Simulation summary

At the r2SCAN meta-GGA level, HfRhIrSn [F-43m] (remark: without LO-TO splitting) shows a highest-frequency Γ mode without LO–TO splitting of 162 cm⁻¹.